{"formula": "LiSr4Nb3O12", "sg": "Im-3m", "xc": "LDA", "remark": "doubtful: it includes the strain energy of another functional's geometry", "E_form [eV atom⁻¹]": -3.20}
{"formula": "(010) TaWMo3 surface", "sg": "Cm", "case": "film thickness 8.9 Å", "xc": "GGA-PBEsol", "surface energy σ [J m⁻²]": 3.17}
{"formula": "Sn5GeSe6", "sg": "C2/m", "xc": "GGA-PBEsol", "G_VRH [GPa]": 31.26, "E_VRH [GPa]": 79.14, "VRH Poisson's ratio": 0.266, "polycrystalline longitudinal sound velocity [km/s]": 3.983, "polycrystalline shear wave velocity [km/s]": 2.249, "Debye temperature from elastic constants [K]": 252.9}
{"formula": "(100) SrCaSb surface", "sg": "I4/mmm", "case": "film thickness 12.1 Å", "xc": "GGA-PBEsol", "workfunction [eV]": 2.89}
{"formula": "(10-10) Mg3La3PdIn2 surface", "sg": "P-62m", "case": "film thickness 19.8 Å", "xc": "BEEF-vdW", "density of electronic states g(E) within roughly 0.2 eV on either side of the Fermi level [states/eV per atom]": 1.120}
{"formula": "InGaPAs", "sg": "P-4m2", "case": "Ge substituting for P (next to 4 In), 1 in 8", "xc": "HSE", "theoretical maximum gap around the Fermi energy [eV]": 0.661, "theoretical HOMO-LUMO gap [eV]": 0.000, "largest single-site spin moment (m_max) [μB]": 0.229}
{"formula": "Ti11PbAu4", "sg": "Immm", "case": "two solute atoms near each other", "xc": "GGA-PBEsol", "density of electronic states g(E) within roughly 0.4 eV on either side of the Fermi level [states/eV per atom]": 1.065}
{"formula": "Sc3Pd2In3", "sg": "P-62m", "case": "Zn-on-In substitution, 1/9 substitution", "xc": "r²SCAN", "remark": "doubtful: the average over energy may be far from the value at the Fermi level itself, and can even change the other way", "density of electronic states g(E) within roughly 0.4 eV on either side of the Fermi level [states/eV per atom]": 0.557}
{"formula": "AuOCl", "sg": "R-3", "case": "H substituting for O, 1 in 12", "xc": "N12", "remark": "doubtful", "theoretical maximum gap around the Fermi energy [eV]": 0.387}
{"formula": "LaAg2Al3", "sg": "P6/mmm", "case": "neutral Ag vacancy, 36-site supercell, all Δμ = 0 relative to the elemental phases", "xc": "PET-OMAD-S (machine-learned potential)", "E_form [eV]": 0.76}
{"formula": "La2Ag2Al3", "sg": "C2/m", "case": "Ga-on-Al substitution (5-fold site), 1/12 substitution", "xc": "r²SCAN", "density of electronic states g(E) within roughly 0.4 eV on either side of the Fermi level [states/eV per atom]": 0.588}
{"formula": "(100) Na2ZnSiSe4 surface", "sg": "I-4", "case": "film thickness 6.7 Å", "xc": "HSE", "ionization potential [eV]": 6.21}
{"formula": "LiAcSbH", "sg": "P3m1", "case": "neutral Li interstitial, 32-atom cell", "xc": "LDA", "theoretical maximum gap around the Fermi energy [eV]": 1.213, "theoretical HOMO-LUMO gap [eV]": 0.000}
{"formula": "Ru2Co3", "case": "(001) film, about 13 Å thick ({110} on the underlying cubic axes)", "xc": "v2-sregTM", "density of electronic states g(E) within roughly 0.2 eV on either side of the Fermi level [states/eV per atom]": 1.429, "spin polarization near the Fermi level [%]": -22.32, "largest single-site spin moment (m_max) [μB]": 1.681}
{"formula": "Ta3V2CN4", "sg": "P-6m2", "case": "Zr-on-Ta substitution (site 1 of 2), 1/12 substitution", "xc": "HSE", "energy of substitution [eV]": 0.62}
{"formula": "Ca2VO3", "sg": "C2/m", "case": "Ti-on-vanadium substitution, 1/8 substitution", "xc": "r²SCAN+rVV10", "total spin magnetic moment of the cell [μB]": 1, "largest single-site spin moment (m_max) [μB]": 2.298}
{"formula": "LaYPt2", "sg": "Amm2", "xc": "r²SCAN+SOC", "E_form [eV atom⁻¹]": -1.26}
{"formula": "(100) NiAu surface", "sg": "P4/nmm", "case": "film thickness 11.3 Å", "xc": "GGA-PBEsol", "net magnetic moment μ [μB/atom]": 0.29}
{"formula": "LaAuZn2Si", "sg": "C2", "case": "Sb-on-Si substitution, 1/5 substitution", "xc": "GGA-PBEsol", "density of electronic states g(E) within roughly 0.4 eV on either side of the Fermi level [states/eV per atom]": 0.349}
{"formula": "gray tin (elemental tin)", "case": "Lu on a lattice site, 1/32 substitution", "xc": "r²SCAN", "remark": "doubtful", "energy of substitution [eV]": 0.80}
{"formula": "YbRh2", "sg": "Fd-3m", "case": "neutral Rh-on-Yb antisite, 24-atom cell", "xc": "HSEsol", "remark": "doubtful", "total spin magnetic moment of the cell [μB]": 5.805}
{"formula": "Hf2GaAl3", "sg": "R-3m", "xc": "rev-vdW-DF2", "density of electronic states g(E) within roughly 0.4 eV on either side of the Fermi level [states/eV per atom]": 0.360}
{"formula": "PtB (platinum monoboride)", "sg": "R-3m", "xc": "vdW-DF3-opt2", "remark": "doubtful", "density of electronic states g(E) within roughly 0.4 eV on either side of the Fermi level [states/eV per atom]": 0.237}
{"formula": "(10-11) Co4Pd surface", "sg": "R-3m", "case": "film thickness 8.8 Å", "xc": "optPBE-vdW", "remark": "doubtful: it includes the strain energy of another functional's geometry", "surface energy σ [J m⁻²]": 2.13}
{"formula": "Sc3CuZn3Si2", "sg": "P31m", "xc": "r²SCAN", "unit cell dimension a [Å]": 6.439, "lattice parameter c [Å]": 4.050}
{"formula": "In4GaP2As3", "sg": "C2", "xc": "GGA-PBEsol", "lowest Γ-point phonon frequency excluding acoustic modes (imaginary reported as negative) [cm^-1]": 63.10}
{"formula": "Pt5Pd3", "sg": "R-3m", "case": "neutral Pt vacancy (site 1 of 3), supercell of 32 atoms", "xc": "r²SCAN", "density of electronic states g(E) within roughly 0.4 eV on either side of the Fermi level [states/eV per atom]": 1.528}
{"formula": "Mg4Pd5Bi4", "sg": "R3m", "xc": "optB86b-vdW", "remark": "doubtful: it includes the strain energy of another functional's geometry", "E_form [eV atom⁻¹]": -0.46}
{"formula": "Sc5IrPt4", "sg": "P4/mmm", "case": "neutral Pt vacancy (14-fold site), 40-atom cell", "xc": "BEEF-vdW", "density of electronic states g(E) within roughly 0.4 eV on either side of the Fermi level [states/eV per atom]": 0.673}
{"formula": "(110) Ti3Te4 surface", "sg": "C2/m", "case": "film thickness 10.7 Å", "xc": "LDA", "surface energy σ [J m⁻²]": 0.91}
{"formula": "(11-20) CsCdBiBr6 surface", "sg": "P312", "case": "film thickness 3.6 Å", "xc": "GGA-PBEsol", "surface energy σ [J m⁻²]": 0.14}
{"formula": "MgLa2YO", "sg": "P4/mmm", "case": "neutral Y-on-La antisite, supercell of 30 atoms", "xc": "LDA", "density of electronic states g(E) within roughly 0.4 eV on either side of the Fermi level [states/eV per atom]": 0.875}